Computed values

Formula; Space group; Case; measured; Functional; Remark; Result
Au5Cu7; C2/m; neutral missing Au atom (next to 5 Au and 7 Cu), 36-atom cell; -; MS1; -; density of states within about 0.4 eV of the Fermi level 0.307 states/eV per atom
PdPtSi2; Pmn21; -; -; GGA-PBEsol; -; "density of states within about 0.4 eV of the Fermi level 0.262 states/eV per atom; shear modulus (Hill average) 75.36 GPa; Young's modulus (Hill average) 198.9 GPa; highest zone-centre vibration of the computed cell 402.0 cm⁻¹; energy of mixing from PtSi and PdSi in the Pnma structure -10.41 meV/atom; Poisson's ratio (Hill average) 0.320"
Ag2Al2Sr; I4/mmm; -; -; HSE06; -; calculated band gap 0.0 eV
N4Nb3V; P3m1; (11-20) surface, 6.2 Å film; -; r²SCAN; -; surface energy 1.4 J/m²
Br6NaRb2Rh; P-3m1; (11-20) surface, 11.0 Å film; -; r²SCAN+SOC; doubtful: it includes the strain energy of another functional's geometry; surface energy 0.1 J/m²
AuIn4Rh; P4/mmm; -; -; HSE06; -; density of states within about 0.2 eV of the Fermi level 0.378 states/eV per atom
Br6CdSbTl; P312; neutral H in an interstitial position, 27-atom cell; -; HSE06; -; "calculated widest gap near the Fermi level 1.835 eV; calculated gap between filled and empty levels 1.835 eV; net spin moment of the cell 1 μB; largest spin moment on one atom 0.467 μB"
Ag2GaSiSr; -; (100)-oriented film, about 9 Å thick (on the ordered crystal's own axes), with Au for the outermost Ag; -; TM; -; density of states within about 0.2 eV of the Fermi level 0.363 states/eV per atom
InPt2SbSr; P21/m; (010) surface, 6.8 Å film; -; HISS+SOC; -; density of states within about 0.2 eV of the Fermi level 0.494 states/eV per atom
BCIn2Ni2Rh4; I4/mmm; -; -; GGA-PBEsol; -; bulk modulus 219 GPa
Cd3Hg6Se4Te8Zn3; C2; -; -; PET-MAD-S 1.6 (machine-learned potential); -; formation energy -0.4 eV per atom
Zn2SeTe; I-42d; -; -; WC; -; mean electron effective mass 0.08 electron masses
AlBa2; I4/mmm; neutral missing Al atom, 27-atom cell, Al-rich; -; HSE06; doubtful: it includes the strain energy of another functional's geometry; formation energy 0.4 eV
C4Ta3Zr; Pmmm; Hf substitutional on Zr, 1 in 4; -; r²SCAN+SOC; -; substitution energy -0.2 eV
ScNbCo2Sb2; Pmn21; (110) surface, 11.3 Å film; -; r²SCAN; -; surface energy 2.0 J/m²
Fe4RuSi7; I4/mmm; middle pair; -; LDA; -; "density of states within about 0.4 eV of the Fermi level 0.701 states/eV per atom; net spin moment of the cell 0.011 μB; largest spin moment on one atom 0.003 μB"
Mg2S4SeZn3; Imm2; neutral missing Zn atom (site 1 of 3), 30-atom cell; -; HISS; -; "calculated widest gap near the Fermi level 2.543 eV; calculated gap between filled and empty levels 0.000 eV; net spin moment of the cell 2 μB; largest spin moment on one atom 0.425 μB"
OSc6Sn2; P-3m1; -; -; GGA-PBEsol; -; "density of states within about 0.2 eV of the Fermi level 1.175 states/eV per atom; shear modulus (Hill average) 53.28 GPa; Young's modulus (Hill average) 132.9 GPa; elastic constant C11 158.1 GPa; elastic constant C12 54.25 GPa; elastic constant C13 51.14 GPa"
CdS2SeZn2; Cm; Ag substitutional on Cd (next to 4 S), 1 in 6; -; HSE06; doubtful; "net spin moment of the cell 0.000 μB; largest spin moment on one atom 0.000 μB"
AgAl; C2/m; neutral missing Al atom (next to 4 Ag and 8 Al), 24-atom cell; -; HSE06; -; density of states within about 0.4 eV of the Fermi level 0.258 states/eV per atom
HfS8Sn2Zr; P2/m; neutral Cu in an interstitial position, 24-atom cell, from the pure elements; -; SCAN+rVV10; doubtful: it includes the strain energy of another functional's geometry; formation energy -0.4 eV
L12 CrPt3; Pm-3m; Pd substitutional on Cr, 1 in 8; -; r²SCAN; -; "lattice constant a 3.899 Å; mean distance from the doped site to its 12 nearest neighbours 2.787 Å; change in volume per atom 0.389 %"
TiPt12Sn3; P4/mmm; neutral Sn-on-Pt antisite (site 2 of 5), 32-atom cell, from the pure elements; -; PET-OMat-S (machine-learned potential); -; formation energy 1.9 eV
Cl3FK2V; Immm; (010) surface, 9.8 Å film; -; HSE12s; not the ground state; electron affinity 1.3 eV
monoclinic F6KRb2Y; -; neutral missing F atom (site 2 of 3), 40-atom cell; -; vdW-DF2; -; "calculated widest gap near the Fermi level 5.381 eV; calculated gap between filled and empty levels 0.138 eV"
HfS2Se2Ta; P3m1; P substitutional on S (next to 3 Hf), 1 in 8; -; optB88-vdW; -; density of states within about 0.4 eV of the Fermi level 0.385 states/eV per atom
PSc3Te; P21/m; -; -; r²SCAN; -; formation energy -1.3 eV per atom
AsCuGa2S2; I-4m2; In substitutional on Ga, 1 in 10; -; GAM; -; "onset of strong absorption (10 per μm) 1.850 eV; reflectance at 589 nm 27.13 %; refractive index at 589 nm 3.103; extinction coefficient at 589 nm 0.447; refractive index at 193 nm 1.874; extinction coefficient at 193 nm 2.547"
P2SbSn4; R-3m; -; -; SevenNet-0 (machine-learned potential); without LO-TO splitting; highest zone-center phonon frequency 162 cm⁻¹
Cu8P; I4/mmm; (100) surface, 7.6 Å film; -; SevenNet-0 (machine-learned potential); -; surface energy 1.3 J/m²
Au2Ga2ScY; -; (11-20)-oriented film, about 9 Å thick, with Hg for the outermost Au; -; rev-vdW-DF2; -; work function 4.6 eV
BMo; Pnma; -; BMo (phase not stated): band gap = 0 eV (a metal, no gap); optB88-vdW; -; calculated band gap 0.0 eV